Simulation summary

With HSE06 hybrid DFT, we obtain for ordered BeGe0.5Si0.5N2 (Pc) a computed min. direct gap of 6.11 eV and a computed band gap including spin-orbit coupling of 6.07 eV. With HSE06 hybrid DFT, we obtain for InHgCuTe3 (C2221) a computed min. direct gap of 0.60 eV and a computed band gap including spin-orbit coupling of 0.34 eV. With HSE06 hybrid DFT, we obtain for TaCsI6 (C2/c) a computed min. direct gap of 1.65 eV. Calculations on ordered GeTe0.2Se0.8 (C2/m) with r²SCAN+rVV10 yield a computed min. direct gap of 0.11 eV.